rhombohedral Zn5SSe2Te2 (R3m) by DFT (PBE) (remark: doubtful: the differences between the cells may be largely numerical noise or rounding) -> conduction-band effective mass 0.09 m_0
ZnAl2S4 (zinc thioaluminate), 2D slab by HSE06@PBE -> calculated min. direct gap 2.846 eV
Ge2SeTe, 2D slab, +1% biaxial strain in its plane by r2SCAN meta-GGA -> CBM depth below vacuum 3.61 eV
KI (Fm-3m) by HSE06@PBE -> calculated band gap Eg 4.83 eV; vs measured: band gap 6.0 eV (rocksalt)
hexagonal VZrS2Te2 (P-6m2) by HSE06 hybrid DFT -> calculated band gap Eg 0.00 eV
monoclinic Cd5Zn3S8 (Cm) by Stillinger-Weber (force field) -> B0 66 GPa
rhombohedral potassium niobium oxide, -2.4% uniaxial strain along [11-20] by DFT-LDA -> calculated band gap Eg 1.82 eV
hexagonal tungsten mononitride (P-6m2) by LAK -> mean density of states in a window of roughly ±0.2 eV centred on EF 0.510 states/eV per atom, average electron speed at the Fermi level 7.134 10⁵ m/s
BaAlSiH (P3m1), +0.5% biaxial strain in the (0001) plane by revPBE -> conduction-band effective mass 0.28 m_0
tetragonal LaNi2Ge2 (I4/mmm), +1% uniaxial strain along [001] by DFT (PBEsol) -> lowest zone-centre optic mode frequency (negative when imaginary) 32.29 cm⁻¹
orthorhombic Ru11Mo (Pmm2) by rVV10 -> mean density of states in a window of roughly ±0.4 eV centred on EF 0.905 states/eV per atom
WSeTe, 2D slab by HSE06 hybrid DFT (remark: doubtful) -> IP 5.67 eV
KCoO2 (Cmme), +1% biaxial strain in the (110) plane by DFT (PBEsol) -> max. atomic spin moment ms 2.535 μB, elastic strain energy 1.069 meV per atom, mean in-plane stress σ∥ (positive = tensile) 1.439 GPa
trigonal ZrTiS4 (P-3m1) by PBE+D3(BJ) -> cell parameter a 3.512 angstrom, unit-cell edge length c 11.23 angstrom, mass density 3.700 g cm⁻³, avg. NN distance rNN 2.488 angstrom
monoclinic W4S3Te5 (Pm) by PET-OMat-S (machine-learned potential) (remark: doubtful: it includes the strain energy of another functional's geometry) -> enthalpy of formation -0.26 eV atom⁻¹
monoclinic HfPtS2Se2 (Pm), +2.25% shear strain between [010] and [100] by DFT (PBEsol) -> conduction-band effective mass 0.49 m_0